DFT results

Ga₂Se₆Zn₃ [R3, rhombohedral], substitutional B impurity at the Zn site, 1 in 9
functional: PBEsol
substitutional energy: 2.8 eV

ordered Hf₀.₂₅Zr₀.₅Ti₁.₂₅N [Pmm2, orthorhombic], substitutional O impurity at the N site (next to 1 Hf and 5 Ti), 1 in 12
functional: MACE-MPA-0 (machine-learned potential)
substitutional energy: -1.7 eV